First-principles data

Task: estimate the PBEsol ΔSCF on r2SCAN+rVV10 geometries result for an O atom (in C5CrO5; bonded to C; O-C 1.15 Å) of the adsorbed product of the step Cr(CO)6 → Cr(CO)5* + CO on OH-terminated m-HfO2(-111) (terminal OH: 2.3 nm⁻², bridging OH: 2.3 nm⁻²) (0.76 nm⁻² coverage) (remark: its lab check passed, but had no case like this; the product may have lower forms; less sure, as electrons probably drifted into a level that the hole pulls down).
Answer: O 1s core ionization energy (relative to the vacuum level of the surface with no adsorbate, calibrated using one experimental peak) 538.06 eV and O 1s binding energy shift relative to the substrate peak 2.72 eV